crystal, symmetry, method, remark, highest optical phonon frequency at Γ [cm-1]
B₄GeZn, "Pmmm, orthorhombic", SevenNet-0 (machine-learned potential), doubtful: it relaxed to a cell whose proportions differ from the given one's by over 8%; without LO-TO splitting, 1011